{"compound": "Na5ErMo4O16", "space_group": "I4_1/a, no. 88", "method": "r²SCAN", "wavenumber of the highest-lying longitudinal polar phonon [1/cm]": 950}
{"compound": "Ca2V2O7 (calcium pyrovanadate)", "space_group": "P-1, no. 2", "method": "r²SCAN", "static dielectric constant ε_0": 14}
{"compound": "Rb2CuBr2Cl2", "space_group": "Cmce", "method": "r2SCAN+rVV10", "centroid of the Rb-projected phonon DOS [1/cm]": 73, "centroid of the Cu-projected phonon DOS [1/cm]": 144, "centroid of the Br-projected phonon DOS [1/cm]": 87, "centroid of the Cl-projected phonon DOS [1/cm]": 165}
{"compound": "Ag2AlBO4", "space_group": "I-4, no. 82", "method": "r²SCAN", "static dielectric constant ε_0": 10}
{"compound": "Ge7Si25", "space_group": "P1, no. 1", "system": "p-type transport", "method": "r2SCAN + spin-orbit coupling", "remark": "The undoped crystal's own electrons and holes change the coefficient by 10 μV/K or more up to 10¹⁸ per cm³ at 600 K and up to 10¹⁹ at 900 K, and the second set's often at heavier doping and lower temperature too. Those values hang on the gap, and on giving electrons and holes the same relaxation time. r2SCAN usually makes a gap too narrow. HSE06 gives these bands a gap of 1.03 eV", "300 K Seebeck coefficient when doped to 1e+18 carriers per cubic centimeter [uV/K]": 440, "300 K Seebeck coefficient when doped to 1e+19 carriers per cubic centimeter [uV/K]": 253, "300 K Seebeck coefficient when doped to 1e+20 carriers per cubic centimeter [uV/K]": 111, "300 K Seebeck coefficient when doped to 1e+21 carriers per cubic centimeter [uV/K]": 34}
{"compound": "NaGaCl4 (sodium tetrachlorogallate)", "space_group": "P2_12_12_1, no. 19", "method": "r2SCAN+rVV10 and r2SCAN", "maximum e_31,f [C m⁻²]": 0.12, "highest piezoelectric harvester figure of merit [GPa]": 0.28}
{"compound": "Ta3AlC2 MAX phase", "system": "p-type transport", "method": "HSE06 + spin-orbit coupling", "900 K Seebeck coefficient when doped to 1e+18 carriers per cubic centimeter [uV/K]": -16, "900 K Seebeck coefficient when doped to 1e+19 carriers per cubic centimeter [uV/K]": -15, "900 K Seebeck coefficient when doped to 1e+20 carriers per cubic centimeter [uV/K]": 4, "900 K Seebeck coefficient when doped to 1e+21 carriers per cubic centimeter [uV/K]": 77}
{"compound": "MgFeRhO4", "space_group": "P4_122, no. 91", "system": "600 K", "method": "r2SCAN+U", "wavenumber below which vibrational modes carry 50% of the heat current [1/cm]": 72, "wavenumber below which vibrational modes carry 90% of the heat current [1/cm]": 124}
{"compound": "anti-Ruddlesden–Popper Ba4As2O", "space_group": "I4/mmm", "method": "r2SCAN+rVV10", "remark": "has imaginary modes", "most negative phonon frequency [1/cm]": -94, "maximum phonon wavenumber [1/cm]": 404, "highest LO phonon frequency at Γ [1/cm]": 301}
{"compound": "costibite cobalt antimony sulfide", "space_group": "Pmn2_1, no. 31", "system": "p-type transport", "method": "r2SCAN + spin-orbit coupling", "remark": "The undoped crystal's own electrons and holes change the coefficient by 10 μV/K or more up to 10²⁰ per cm³ at 300 K, up to 10²⁰ at 600 K and up to 10²⁰ at 900 K, and the second set's often at heavier doping and lower temperature too. Those values, of which some even have their sign reversed, hang on the overlap, and on giving electrons and holes the same relaxation time. r2SCAN can close a real gap. HSE06 gives these bands a gap of 0.58 eV", "maximum power factor divided by relaxation time at room temperature [×10¹⁰ W/(m K² s)]": 4.8, "maximum power factor divided by relaxation time at 600 K [×10¹⁰ W/(m K² s)]": 11, "maximum power factor divided by relaxation time at 900 K [×10¹⁰ W/(m K² s)]": 17}
{"compound": "V3Rh", "space_group": "Pm-3n", "system": "at 300 K", "method": "r²SCAN", "remark": "metallic, and in good metals electrons carry most of the heat; the lattice part leaves out scattering by electrons, so may be too high", "carrier thermal conductivity at room temperature according to the Wiedemann–Franz law [W/mK]": 32, "phononic part of the thermal conductivity [W/mK]": 60, "phonon thermal conductivity of the isotopically pure crystal [W/mK]": 60, "lattice thermal conductivity κ_L for 100 nm grains [W/mK]": 32, "thermal diffusivity α (lattice only) [mm²/s]": 21, "isochoric heat capacity Cv [MJ/(m³ K)]": 2.82, "anharmonic linewidth/frequency (heat-capacity-weighted, %)": 0.15}
{"compound": "ZnZrNb2O8", "space_group": "P2", "system": "at 300 K", "method": "r²SCAN", "lattice contribution to the thermal conductivity along a within one grain of size 100 nm [W/mK]": 2.8, "intragranular κ_lat along the b axis (grain size 100 nm) [W/mK]": 1.7, "lattice contribution to the thermal conductivity along c within one grain of size 100 nm [W/mK]": 3.6}